Computed values

Q: What does HSE06 give for a (11-20) slab of FeCN2 (iron carbodiimide) in No. 194 (thickness t = 6.1 Å) (remark: not the ground state; doubtful)?
A: The theoretical energy band gap is 1.5 eV.